DFT results

We ran r2SCAN with HSE06 band edges on a Se antisite on the S site in ordered Cd$_{0.2}$Zn$_{0.8}$Se$_{0.8}$S$_{0.2}$ in Imm2, orthorhombic (at the defect's most favorable μ limit) and found that its formation energy at the VBM for charge state 0 is -0.08 eV.
When a Pt antisite on the Zr site in Ba$_{2}$PtZrO$_{6}$ in Fm$\bar{3}$m, cubic is calculated with r2SCAN with HSE06 band edges (remark: further charges may be stable), the charge-state transition level (0/+1) referenced to the VBM is 0.93 eV, the charge-state transition level (0/+1) under the CBM is 2.38 eV, the charge-state transition level (−1/0) referenced to the VBM is 1.99 eV, the charge-state transition level (−1/0) under the CBM is 1.32 eV, the charge-state transition level (−2/−1) referenced to the VBM is 2.06 eV and the charge-state transition level (−2/−1) under the CBM is 1.25 eV.
When the (101) surface plane of BaDy$_{2}$PdO$_{5}$ in P4/mbm, tetragonal (outermost layer Dy, subsurface 2 O, from the bulk band edges) is calculated with HSE (remark: 4f levels left out), the electron affinity is 0.99 eV.
When Nd at the Cd position in ordered Cd$_{0.2}$Zn$_{0.8}$Se in R3m, rhombohedral is calculated with r2SCAN with HSE06 band edges (remark: 4f levels left out), the charge-state transition level (0/+1) referenced to the VBM is 1.89 eV and the charge-state transition level (0/+1) under the CBM is 0.02 eV.